Computed values

formula	theory	remark	reaction energy at infinite separation of the adsorbed species [eV]
the reaction Ir(CH2CHCH2)(CO)2* → Ir(CH2CHCH2)(CO)* + CO* on Ir(211)	optB88-vdW//rev-vdW-DF2	this method puts whole depositions too far uphill	-0.68